rutile magnesium fluoride, P_i by DFT-HSE06 => nearest-neighbor P-Mg distance (charge state -3) 2.36 Å
magnesium oxide, P_i by DFT-HSE06 (remark: the guest may have taken a host atom's site; this charge state isn't settled) => nearest-neighbor P-Mg distance (charge state -3) 2.27 Å